Q: What does DFT-r2SCAN give for Cu at the (20-21)[1-210] symmetric tilt grain boundary of hcp Ru (replacing ruthenium 1.3 Å from the grain-boundary plane, one solute atom for every 0.72 nm²) (remark: this method missed its lab check)?
A: The segregation energy from a substitutional site in bulk Ru (negative if bound) is -0.45 eV.